{"compound": "Ba-Rh-Ir-Ga compound Ba2RhIrGa6", "space_group": "#12", "system": "Mössbauer hyperfine parameters of 193Ir", "method": "r²SCAN", "quadrupole splitting (Ir) [mm/s]": -1.65, "field gradient Vzz (Ir) [×10²¹ V/m²]": -9.94, "field gradient's asymmetry (Ir)": 0.69}
{"compound": "strontium gold nitride Sr4AuN", "space_group": "#88", "system": "Mössbauer hyperfine parameters of 197Au", "method": "r²SCAN", "quadrupole splitting (Au) [mm/s]": 0.91, "field gradient Vzz (Au) [×10²¹ V/m²]": 8.61, "field gradient's asymmetry (Au)": 0.00}
{"compound": "Fe-Pd-Au compound FePd3Au", "space_group": "#15", "system": "Mössbauer hyperfine parameters of 197Au", "method": "r²SCAN", "quadrupole splitting (Au) [mm/s]": -1.02, "field gradient Vzz (Au) [×10²¹ V/m²]": -9.28, "field gradient's asymmetry (Au)": 0.48}
{"compound": "Mn3IrGe", "space_group": "P213", "system": "193Ir Mössbauer spectrum", "method": "r²SCAN", "quadrupole splitting (Ir) [mm/s]": 1.19, "field gradient Vzz (Ir) [×10²¹ V/m²]": 6.81, "field gradient's asymmetry (Ir)": 0.93}